Compound & Symmetry & Method & Result \\
\hline
BaCa$_{3}$Te$_{4}$ & Pm$\bar{3}$m & PBEsol+D3 & cell volume per atom 34 Å³/atom \\
Hf2NbGe & P4/mmm & LDA & N(E) within ~0.2 eV of E$_{F}$ 0.702 states/eV per atom; average v$_{F}$ 3.735 10⁵ m/s \\